First-principles data

With HSE06, we obtain for Sn substituting for Al in Pt2PdAl (Fmmm) (1 in 8) a D(E) averaged from about 0.4 eV below to about 0.4 eV above E_F of 0.397 states/eV per atom. Calculations on Fe2NiAl3 (P4/mmm) with r2SCAN yield a D(E) averaged from about 0.4 eV below to about 0.4 eV above E_F of 0.684 states/eV per atom, a spin polarisation of the electronic states near the Fermi level of -57.67 % and a highest spin moment of any atom of 0.586 μ_B. With HSE06, we obtain for substitutional Na on the Hf site in Cr4HfMo (F-43m) (1 out of 4) a D(E) averaged from about 0.4 eV below to about 0.4 eV above E_F of 0.478 states/eV per atom. With r2SCAN+SOC, we obtain for Mo15Sb11Si (Cm) a D(E) averaged from about 0.4 eV below to about 0.4 eV above E_F of 0.544 states/eV per atom. Calculations on CrMoV2 (Fm-3m) with rev-vdW-DF2 yield a D(E) averaged from about 0.4 eV below to about 0.4 eV above E_F of 0.971 states/eV per atom. With r2SCAN+SOC, we obtain for neutral interstitial C in BaCuPdSb2 (P4/nmm) (30-atom supercell) a D(E) averaged from about 0.4 eV below to about 0.4 eV above E_F of 0.385 states/eV per atom. Calculations on C6GeSi5 (Cm) with HSE06+D3(BJ) yield a D(E) averaged from about 0.4 eV below to about 0.4 eV above E_F of 0.057 states/eV per atom. Calculations on substitutional Pd on the Ir site in CoGa2Ir (Fm-3m) (1 out of 8) with LDA yield a D(E) averaged from about 0.4 eV below to about 0.4 eV above E_F of 0.552 states/eV per atom and a highest spin moment of any atom of 0.056 μ_B. Calculations on a neutral vacant Si site (site 3 of 5) in C4Ge2Si5Sn (Pm) (24-atom supercell) with mBEEF yield a D(E) averaged from about 0.4 eV below to about 0.4 eV above E_F of 0.123 states/eV per atom. Calculations on BaNi2Pb6Sr (Amm2) with PBEsol yield a D(E) averaged from about 0.4 eV below to about 0.4 eV above E_F of 0.443 states/eV per atom and a frequency of the highest optical mode at Γ in the computed cell of 192.4 cm-1. With r2SCAN+SOC, we obtain for Au4Mg3Sn (Im-3m) a D(E) averaged from about 0.4 eV below to about 0.4 eV above E_F of 0.267 states/eV per atom. Calculations on Hf substituting for Zr in Zr4PtGa (I422) (1 in 16) with rev-vdW-DF2 yield a D(E) averaged from about 0.4 eV below to about 0.4 eV above E_F of 1.079 states/eV per atom.